Relaxed structures from a DFT study of the ligand transfer O* + SOCl2 → O-SOCl* + Cl*, which hands Cl to a top La atom (originally bonded to 6 O) on bare hexagonal La2O3(0001)

They can include metastable forms and reference structures, such as a clean host or a free molecule. Learned potentials proposed many of the starting structures, and made any amorphous part.

A slab (Cl2La36O55S), relaxed in r2SCAN+rVV10 with the first 45 atoms held:
94
Lattice="11.7859 0 0 -5.893 10.2069 0 0 0 27.5" pbc="T T F"
O 1.963 1.134 6
O 5.891 1.134 6
O 9.82 1.134 6
O -0.001 4.536 6
O 3.927 4.536 6
O 7.856 4.536 6
O -1.966 7.938 6
O 1.963 7.938 6
O 5.891 7.938 6
La -0.001 2.267 6.603
La 3.928 2.267 6.603
La 7.856 2.267 6.603
La -1.965 5.67 6.603
La 1.963 5.67 6.603
La 5.892 5.67 6.603
La -3.93 9.072 6.603
La -0.001 9.072 6.603
La 3.928 9.072 6.603
O 3.926 0 8.106
O 7.855 0 8.106
O 11.784 0 8.106
O 1.962 3.402 8.106
O 5.891 3.402 8.106
O 9.819 3.402 8.106
O -0.002 6.805 8.106
O 3.926 6.805 8.106
O 7.855 6.805 8.106
La 1.96 1.131 9.585
La 5.888 1.131 9.585
La 9.817 1.131 9.585
La -0.005 4.533 9.585
La 3.924 4.533 9.585
La 7.853 4.533 9.585
La -1.969 7.936 9.585
La 1.96 7.936 9.585
La 5.888 7.936 9.585
O -0.004 2.265 10.241
O 3.924 2.265 10.241
O 7.853 2.265 10.241
O -1.968 5.668 10.241
O 1.96 5.668 10.241
O 5.889 5.668 10.241
O -3.933 9.07 10.241
O -0.004 9.07 10.241
O 3.924 9.07 10.241
O 1.938 1.131 12.019
O 9.821 1.149 12.023
O -0.004 4.528 12.031
O 7.851 4.532 12.028
O 3.925 4.553 12.013
O -1.965 7.937 12.037
O 1.945 7.932 12.019
O 5.901 7.923 12.017
O 5.907 1.115 12.052
La -0.005 2.268 12.694
La 3.916 2.273 12.686
La 7.861 2.269 12.69
La -1.965 5.662 12.68
La 1.961 5.667 12.687
La 5.883 5.659 12.67
La -3.935 9.081 12.669
La 0 9.058 12.694
La 3.924 9.071 12.686
O 3.867 0.043 14.145
O 2.023 3.403 14.121
O 5.842 3.399 14.143
O 9.796 3.42 14.154
O -0.003 6.778 14.155
O 7.842 6.811 14.181
O 3.938 6.881 14.189
O 2.073 10.144 14.21
O 5.835 10.128 14.18
La -0.011 4.557 15.647
La 5.961 7.884 15.603
La 1.981 1.122 15.67
La 5.865 1.149 15.658
La 9.812 1.19 15.692
La 3.925 4.521 15.675
La 7.858 4.539 15.664
La -1.991 7.926 15.654
La 1.918 7.919 15.701
O 0.021 2.291 16.131
O -0.051 9.078 16.141
O 7.824 2.283 16.187
O 1.955 5.657 16.213
O 5.897 5.657 16.24
O 3.925 2.265 16.29
O -1.972 5.672 16.259
O -3.935 9.061 16.262
O 3.975 9.014 16.522
O 9.932 0.598 18.207
S 4.177 9.349 18.376
Cl 2.16 8.517 18.679
Cl 4.486 9.445 20.614

A slab (Cl2La36O55S), relaxed in r2SCAN+rVV10 with the first 45 atoms held:
94
Lattice="11.7859 0 0 -5.893 10.2069 0 0 0 27.5" pbc="T T F"
O 1.963 1.134 6
O 5.891 1.134 6
O 9.82 1.134 6
O -0.001 4.536 6
O 3.927 4.536 6
O 7.856 4.536 6
O -1.966 7.938 6
O 1.963 7.938 6
O 5.891 7.938 6
La -0.001 2.267 6.603
La 3.928 2.267 6.603
La 7.856 2.267 6.603
La -1.965 5.67 6.603
La 1.963 5.67 6.603
La 5.892 5.67 6.603
La -3.93 9.072 6.603
La -0.001 9.072 6.603
La 3.928 9.072 6.603
O 3.926 0 8.106
O 7.855 0 8.106
O 11.784 0 8.106
O 1.962 3.402 8.106
O 5.891 3.402 8.106
O 9.819 3.402 8.106
O -0.002 6.805 8.106
O 3.926 6.805 8.106
O 7.855 6.805 8.106
La 1.96 1.131 9.585
La 5.888 1.131 9.585
La 9.817 1.131 9.585
La -0.005 4.533 9.585
La 3.924 4.533 9.585
La 7.853 4.533 9.585
La -1.969 7.936 9.585
La 1.96 7.936 9.585
La 5.888 7.936 9.585
O -0.004 2.265 10.241
O 3.924 2.265 10.241
O 7.853 2.265 10.241
O -1.968 5.668 10.241
O 1.96 5.668 10.241
O 5.889 5.668 10.241
O -3.933 9.07 10.241
O -0.004 9.07 10.241
O 3.924 9.07 10.241
O 1.957 1.13 12.02
O 5.895 1.137 12.028
O 9.817 1.129 12.026
O -0.004 4.535 12.036
O 3.92 4.528 12.023
O 7.854 4.534 12.025
O -1.972 7.932 12.021
O 1.956 7.935 12.026
O 5.895 7.941 12.028
La -0.006 2.264 12.684
La 3.922 2.259 12.682
La 7.86 2.269 12.684
La -1.971 5.666 12.683
La 1.968 5.671 12.691
La 5.88 5.669 12.683
La -3.924 9.076 12.675
La -0.011 9.073 12.682
La 3.922 9.061 12.684
O 3.937 0 14.135
O 3.929 6.797 14.125
O 1.965 3.37 14.16
O 5.892 3.421 14.181
O 9.81 3.394 14.165
O -0.024 6.826 14.166
O 7.838 6.798 14.174
O 1.967 10.199 14.179
O 5.888 10.203 14.17
La 5.942 7.963 15.624
La 1.959 1.143 15.665
La 5.894 1.132 15.669
La 9.813 1.125 15.681
La -0.021 4.524 15.661
La 3.918 4.509 15.667
La 7.842 4.535 15.68
La -1.956 7.931 15.664
La 1.932 7.941 15.665
O 1.947 5.659 16.208
O -3.908 9.084 16.238
O -0.015 2.264 16.268
O 3.928 2.253 16.258
O 7.857 2.269 16.275
O -1.976 5.659 16.262
O 5.874 5.692 16.294
O 3.939 9.045 16.277
O -0.014 9.08 16.267
S 4.149 6.923 18.095
O 5.282 7.584 18.691
Cl 4.001 4.985 18.99
Cl 2.384 7.766 18.971

A slab (Cl2La36O55S), relaxed in r2SCAN+rVV10 with the first 45 atoms held:
94
Lattice="11.7859 0 0 -5.893 10.2069 0 0 0 27.5" pbc="T T F"
O 1.963 1.134 6
O 5.891 1.134 6
O 9.82 1.134 6
O -0.001 4.536 6
O 3.927 4.536 6
O 7.856 4.536 6
O -1.966 7.938 6
O 1.963 7.938 6
O 5.891 7.938 6
La -0.001 2.267 6.603
La 3.928 2.267 6.603
La 7.856 2.267 6.603
La -1.965 5.67 6.603
La 1.963 5.67 6.603
La 5.892 5.67 6.603
La -3.93 9.072 6.603
La -0.001 9.072 6.603
La 3.928 9.072 6.603
O 3.926 0 8.106
O 7.855 0 8.106
O 11.784 0 8.106
O 1.962 3.402 8.106
O 5.891 3.402 8.106
O 9.819 3.402 8.106
O -0.002 6.805 8.106
O 3.926 6.805 8.106
O 7.855 6.805 8.106
La 1.96 1.131 9.585
La 5.888 1.131 9.585
La 9.817 1.131 9.585
La -0.005 4.533 9.585
La 3.924 4.533 9.585
La 7.853 4.533 9.585
La -1.969 7.936 9.585
La 1.96 7.936 9.585
La 5.888 7.936 9.585
O -0.004 2.265 10.241
O 3.924 2.265 10.241
O 7.853 2.265 10.241
O -1.968 5.668 10.241
O 1.96 5.668 10.241
O 5.889 5.668 10.241
O -3.933 9.07 10.241
O -0.004 9.07 10.241
O 3.924 9.07 10.241
O 1.986 1.158 11.987
O 5.873 1.174 11.989
O -0.037 4.535 12.042
O 3.96 4.507 11.976
O 7.814 4.533 12.011
O 9.815 1.093 12.136
O -1.974 7.899 12.079
O 5.881 7.93 12.073
O 1.999 7.967 12.08
La -2.006 5.607 12.646
La 1.989 5.628 12.648
La 3.905 2.277 12.694
La 7.846 2.274 12.7
La 5.859 5.662 12.697
La -3.934 9.119 12.68
La -0.01 9.121 12.676
La 0.032 2.259 12.766
La 3.959 9.048 12.753
O 0.353 0.083 14.15
O 9.685 3.445 14.119
O 1.977 3.527 14.07
O 3.813 6.54 14.138
O 5.906 3.357 14.235
O 7.845 6.803 14.223
O -1.846 10.148 14.221
O 7.412 0.004 14.328
O 0.093 6.906 14.285
O 3.956 9.073 15.33
La -2.057 7.832 15.452
La 2.033 7.835 15.519
La 0.024 4.622 15.646
La 5.851 1.298 15.669
La 7.85 4.541 15.702
La 3.892 4.564 15.702
La 9.806 1.17 15.823
La 5.989 7.964 15.775
La 1.875 1.053 15.857
O -0.043 2.405 16.041
O 3.824 2.296 16.208
O -1.968 5.671 16.245
O 7.86 2.315 16.328
O 5.882 5.704 16.29
O -3.772 8.964 16.275
O 1.967 5.706 16.374
O -0.118 8.794 16.939
Cl 5.608 10.073 17.868
Cl 2.38 9.325 18.241
O 5.687 0.559 18.328
S 0.112 9.343 18.336

A slab (Cl2La36O55S), relaxed in r2SCAN+rVV10 with the first 45 atoms held:
94
Lattice="11.7859 0 0 -5.893 10.2069 0 0 0 27.5" pbc="T T F"
O 1.963 1.134 6
O 5.891 1.134 6
O 9.82 1.134 6
O -0.001 4.536 6
O 3.927 4.536 6
O 7.856 4.536 6
O -1.966 7.938 6
O 1.963 7.938 6
O 5.891 7.938 6
La -0.001 2.267 6.603
La 3.928 2.267 6.603
La 7.856 2.267 6.603
La -1.965 5.67 6.603
La 1.963 5.67 6.603
La 5.892 5.67 6.603
La -3.93 9.072 6.603
La -0.001 9.072 6.603
La 3.928 9.072 6.603
O 3.926 0 8.106
O 7.855 0 8.106
O 11.784 0 8.106
O 1.962 3.402 8.106
O 5.891 3.402 8.106
O 9.819 3.402 8.106
O -0.002 6.805 8.106
O 3.926 6.805 8.106
O 7.855 6.805 8.106
La 1.96 1.131 9.585
La 5.888 1.131 9.585
La 9.817 1.131 9.585
La -0.005 4.533 9.585
La 3.924 4.533 9.585
La 7.853 4.533 9.585
La -1.969 7.936 9.585
La 1.96 7.936 9.585
La 5.888 7.936 9.585
O -0.004 2.265 10.241
O 3.924 2.265 10.241
O 7.853 2.265 10.241
O -1.968 5.668 10.241
O 1.96 5.668 10.241
O 5.889 5.668 10.241
O -3.933 9.07 10.241
O -0.004 9.07 10.241
O 3.924 9.07 10.241
O 1.932 1.157 11.986
O 9.833 1.176 11.986
O -0.04 4.506 11.978
O 3.957 4.538 12.038
O 7.89 4.531 12.015
O 5.891 1.092 12.127
O -1.961 7.933 12.077
O 5.897 7.898 12.083
O 1.92 7.966 12.078
La 1.931 5.628 12.648
La 5.925 5.606 12.646
La 0.014 2.274 12.694
La 7.858 2.269 12.7
La -1.939 5.661 12.698
La -3.931 9.121 12.681
La 3.928 9.122 12.676
La 3.89 2.261 12.761
La -0.035 9.051 12.753
O 6.002 3.431 14.119
O 1.952 3.526 14.078
O 0.108 6.538 14.14
O 3.572 0.101 14.153
O 9.799 3.36 14.236
O -3.923 6.799 14.221
O 5.754 10.153 14.215
O 8.286 0.015 14.314
O 3.823 6.909 14.284
O -0.036 9.074 15.327
La 5.975 7.832 15.444
La 1.885 7.833 15.521
La 3.893 4.618 15.647
La 9.853 1.3 15.665
La 7.858 4.542 15.7
La 0.027 4.563 15.703
La 5.894 1.175 15.822
La -2.069 7.963 15.775
La 2.049 1.058 15.861
O 3.96 2.409 16.078
O 0.094 2.295 16.207
O 5.888 5.671 16.235
O 7.843 2.317 16.325
O -1.963 5.703 16.293
O -4.094 8.966 16.261
O 1.951 5.707 16.377
O 4.037 8.797 16.931
Cl -1.689 10.054 17.869
Cl 1.543 9.324 18.241
O 10.02 0.56 18.322
S 3.811 9.343 18.33
